DFT results

r2SCAN gives YLu3Zr2P6 [Amm2] (+1.5% biaxial strain in the (010) plane, other dimensions held) a mean nearest-neighbor separation of 2.717 Å, a minimum distance from Lu to its nearest neighbors of 2.729 Å and a largest Lu–ligand distance in the first coordination shell of 2.822 Å.
EAM (force field) predicts that TaNi [P4/nmm] has a single-crystal elastic constant C11 of 121.4 GPa, a single-crystal elastic constant C12 of 131.4 GPa, a single-crystal elastic constant C13 of 122.6 GPa, a single-crystal elastic constant C33 of 176.0 GPa and a single-crystal elastic constant C44 of 66.48 GPa.